* uncovered (111) face of copper, surface Cu atom (bonded to 9 Cu, and to C and Cr of the adsorbate; level with the adsorbate-free surface's top heavy atom; one of 2 alike) beside reacted Cr(CO)6 (split into C5CrO5 (on Cu) and CO (on Cu)), areal coverage of 1.14 per square nanometer: r²SCAN+rVV10 (remark: other products may be lower) shortest bond length Cu-Cu 2.47 Å, longest bond length Cu-Cu 2.66 Å, bond length Cu-C (to the adsorbate) 2.40 Å, bond length Cu-Cr (to the adsorbate) 2.57 Å